Calculated properties

## Ti2TaMoCu2 in P21/m, 2 + 2 superlattice
DFT (r2SCAN) results
average distance between Mo and its 14 nearest neighbours: 2.919 angstrom
average distance between Ta and its 14 nearest neighbours: 2.940 angstrom